Simulation summary

formula  space group  theory  result
ZnMnSi2O6  C2/c, monoclinic  r2SCAN+U  per-axis rms displacement of Zn atoms from equilibrium at 0 K 0.043 Å; per-axis rms displacement of Mn atoms from equilibrium at 0 K 0.044 Å; per-axis rms displacement of Si atoms from equilibrium at 0 K 0.041 Å; per-axis rms displacement of O atoms from equilibrium at 0 K 0.057 Å
LaAlTe2  Pm, monoclinic  r2SCAN+rVV10  per-axis rms displacement of La atoms from equilibrium at 0 K 0.035 Å; per-axis rms displacement of Al atoms from equilibrium at 0 K 0.060 Å; per-axis rms displacement of Te atoms from equilibrium at 0 K 0.038 Å
PrNi2B2C  I4/mmm, tetragonal  r²SCAN  per-axis rms displacement of Pr atoms from equilibrium at 0 K 0.032 Å; per-axis rms displacement of Ni atoms from equilibrium at 0 K 0.040 Å; per-axis rms displacement of B atoms from equilibrium at 0 K 0.060 Å; per-axis rms displacement of C atoms from equilibrium at 0 K 0.056 Å
Ba3CrHf2O9  C2/m, monoclinic  r2SCAN+U  per-axis rms displacement of Ba atoms from equilibrium at 0 K 0.034 Å; per-axis rms displacement of Cr atoms from equilibrium at 0 K 0.036 Å; per-axis rms displacement of Hf atoms from equilibrium at 0 K 0.026 Å; per-axis rms displacement of O atoms from equilibrium at 0 K 0.057 Å
Ba2YCu3O7  Pmmm  r²SCAN  per-axis rms displacement of Ba atoms from equilibrium at 0 K 0.035 Å; per-axis rms displacement of Y atoms from equilibrium at 0 K 0.036 Å; per-axis rms displacement of Cu atoms from equilibrium at 0 K 0.039 Å; per-axis rms displacement of O atoms from equilibrium at 0 K 0.061 Å
Ag3Mg4F12  Im-3  r²SCAN  per-axis rms displacement of Ag atoms from equilibrium at 0 K 0.044 Å; per-axis rms displacement of Mg atoms from equilibrium at 0 K 0.050 Å; per-axis rms displacement of F atoms from equilibrium at 0 K 0.065 Å
SmMn(SeO3)2Cl  P-1, triclinic  r2SCAN+U  per-axis rms displacement of Sm atoms from equilibrium at 0 K 0.034 Å; per-axis rms displacement of Mn atoms from equilibrium at 0 K 0.049 Å; per-axis rms displacement of Se atoms from equilibrium at 0 K 0.040 Å; per-axis rms displacement of Cl atoms from equilibrium at 0 K 0.059 Å; per-axis rms displacement of O atoms from equilibrium at 0 K 0.063 Å
Sr4LaO(BO3)3  Cm, monoclinic  r²SCAN  per-axis rms displacement of Sr atoms from equilibrium at 0 K 0.042 Å; per-axis rms displacement of La atoms from equilibrium at 0 K 0.036 Å; per-axis rms displacement of B atoms from equilibrium at 0 K 0.054 Å; per-axis rms displacement of O atoms from equilibrium at 0 K 0.064 Å
ZnCoP2O7  P21/c, monoclinic  r2SCAN+U  per-axis rms displacement of Zn atoms from equilibrium at 0 K 0.043 Å; per-axis rms displacement of Co atoms from equilibrium at 0 K 0.042 Å; per-axis rms displacement of P atoms from equilibrium at 0 K 0.039 Å; per-axis rms displacement of O atoms from equilibrium at 0 K 0.057 Å
half-Heusler ScRhTe  -  r²SCAN  per-axis rms displacement of Sc atoms from equilibrium at 0 K 0.044 Å; per-axis rms displacement of Rh atoms from equilibrium at 0 K 0.036 Å; per-axis rms displacement of Te atoms from equilibrium at 0 K 0.033 Å
KV(SO4)2  R-3, rhombohedral  r2SCAN+U  per-axis rms displacement of K atoms from equilibrium at 0 K 0.070 Å; per-axis rms displacement of V atoms from equilibrium at 0 K 0.042 Å; per-axis rms displacement of S atoms from equilibrium at 0 K 0.043 Å; per-axis rms displacement of O atoms from equilibrium at 0 K 0.062 Å
Y2O2(CN2)  P63/mmc  r²SCAN  per-axis rms displacement of Y atoms from equilibrium at 0 K 0.035 Å; per-axis rms displacement of C atoms from equilibrium at 0 K 0.057 Å; per-axis rms displacement of O atoms from equilibrium at 0 K 0.053 Å; per-axis rms displacement of N atoms from equilibrium at 0 K 0.064 Å